Computed values

Crystal; Case; Method; Remark; Result
OH-terminated α-cristobalite SiO2(101) with 4.9 OH nm⁻² as single silanols; "reaction O-Si(SiCl3)(OH)2* + H2O → O-Si(OH)3* + SiHCl3 (co-reactant's ligand exchange; following O-H* + Si2Cl6 → O-Si(SiCl3)Cl2* + HCl and then O-Si(SiCl3)Cl2* + H2O → O-Si(SiCl3)Cl(OH)* + HCl and then O-Si(SiCl3)Cl(OH)* + H2O → O-Si(SiCl3)(OH)2* + HCl; the grafted Si is bonded to one O of the surface; SiCl3 = trichlorosilyl), 1.63 nm² surface cell"; transition-state theory on RPBE//r2SCAN+rVV10; "r2SCAN+rVV10 missed its lab check on barriers; a higher saddle may lie on the way"; "log10 of the rate constant of crossing the barrier in s⁻¹ (from the adsorbed state, 300 °C) -2.4; log10 of the rate constant of crossing the barrier in s⁻¹ (from the adsorbed state, 400 °C) -0.3"
Si(111), with one H on each top Si atom; "etch step (*Si)SiBr3 + Br(g) → *Si• + SiBr4(g) (Br• breaking the last Si-Si back bond; once the site has reacted with 2 HBr), 1.15 nm² cell"; transition-state theory on RPBE//r2SCAN+rVV10; "r2SCAN+rVV10 missed its lab check on barriers; semilocal DFT tends to lower or remove radicals' barriers; the path was followed in a higher electronic state"; "log10 of the rate constant of crossing the barrier in s⁻¹ (from the adsorbed state, 25 °C) 1.7; log10 of the rate constant of crossing the barrier in s⁻¹ (from the adsorbed state, 250 °C) 6.3"
otherwise H-covered Si(001)-2×1 with rebonded SB steps; reaction CH3* + H* → CH4(g) (recombinative desorption) at two neighbouring rebonded atoms at a step's foot (Si-CH3 and Ge-H), 4.73 nm² cell; transition-state theory on HSE06-D3(BJ)//r2SCAN+rVV10 with a CCSD(T) cluster correction; "r2SCAN+rVV10 missed its lab check on barriers; a state with two lone dangling bonds may have a lower, spin-polarized form"; "log10 of the rate constant of crossing the barrier in s⁻¹ (400 °C) -8.8; log10 of the rate constant of crossing the barrier in s⁻¹ (600 °C) -3.7; log10 of the rate constant of crossing the barrier in s⁻¹ (800 °C) -0.6; log10 of the rate constant of crossing the barrier in s⁻¹ (1000 °C) 1.6"
hydroxylated HfO2 (monoclinic) (-111), 2.3 terminal + 2.3 bridging OH/nm^2; reaction O-H* + WF6 → O-WF5* + HF (first ligand exchange), surface cell area 1.31 nm²; transition-state theory on r2SCAN+rVV10; "this method missed its lab check on barriers; other bonds change too"; "log10 of the rate constant of crossing the barrier in s⁻¹ (from the adsorbed state, 100 °C) 0.0; log10 of the rate constant of crossing the barrier in s⁻¹ (from the adsorbed state, 200 °C) 2.9; log10 of the rate constant of crossing the barrier in s⁻¹ (from the adsorbed state, 300 °C) 4.7; log10 of the rate constant of crossing the barrier in s⁻¹ (from the adsorbed state, 400 °C) 6.0"
H-Ge(111) surface with each top Ge atom singly terminated; etch step (*Ge)SiH(OH)2 + HF(g) + H2O(g) → *GeH + H2O(g) + SiHF(OH)2(g) (HF breaking the last Si-Ge back bond, with H2O as the proton's relay), 1.25 nm² supercell; transition-state theory on RPBE//r2SCAN+rVV10; r2SCAN+rVV10 missed its lab check on barriers; "log10 of the rate constant of crossing the barrier in s⁻¹ (from the adsorbed state, 25 °C) -8.1; log10 of the rate constant of crossing the barrier in s⁻¹ (from the adsorbed state, 250 °C) 0.2; log10 of the rate constant of crossing the barrier in s⁻¹ (from the adsorbed state, 600 °C) 4.5"